the (111) Ti3GeO8 surface (No. 21) was studied in DFT-r2SCAN, where its surface energy equals 0.8 J/m².
The (100) surface of Sr3Ir2O7 (C2/c) was studied in DFT-r2SCAN, where its surface energy equals 0.6 J/m².